Formula	Space group	Case	Method	Strain energy per atom [meV atom⁻¹]	avg. in-plane stress (+ = tension) [GPa]
Li16TaNbP8O	R3	+1.5% biaxial strain in the (0001) plane	PBEsol	1.593	1.238